DFT results

crystal & space group & functional & result & measured \\
\hline
LiSbTe2 & R-3m & r²SCAN+rVV10 & mass density 5.66 g/cm^3; energy relative to competing phases 19 meV atom⁻¹; atomisation energy per atom 2.84 eV/atom & - \\
Li2ZnGe & F-43m & DFT-r2SCAN & mass density 4.45 g/cm^3; atomisation energy per atom 2.49 eV/atom & Li2ZnGe (low-temperature β, Li2ZnSi type, P-3m1): density = 3.77 g/cm³ (X-ray density, X-ray diffraction) \\